With LDA, we obtain for Te replacing Sb in trigonal Ga3PAsSb in P3m1 (1 in 4) (remark: doubtful: it includes the strain energy of another functional's geometry) a substitutional energy of 0.1 eV.
Calculations on trigonal Si3C5 in P3m1 with PBEsol (remark: doubtful: it includes the strain energy of another functional's geometry) yield an enthalpy of mixing ΔH_mix with respect to pure P63/mmc carbon and P63/mmc silicon of 218.9 meV atom⁻¹.